{"formula": "germanium monoselenide", "case": "freestanding sheet, same cell size and shape as GeS", "xc": "GGA-PBEsol", "mean nearest-neighbour (NN) spacing [Å]": 2.521, "z_max − z_min of the atomic positions [Å]": 2.700, "average distance from the Se site to its 3 nearest neighbors [Å]": 2.585}
{"formula": "gallium(II) telluride", "case": "freestanding sheet, uniaxially strained in-plane by +1.5%, normal to a shortest lattice vector", "xc": "GGA-PBE", "mean nearest-neighbour (NN) spacing [Å]": 2.590, "z_max − z_min of the atomic positions [Å]": 4.998, "shortest Ga–X distance (X in the first shell) [Å]": 2.471, "d_max from Ga to its first coordination shell [Å]": 2.720, "in-plane strain perpendicular to the loading direction [%]": -0.306}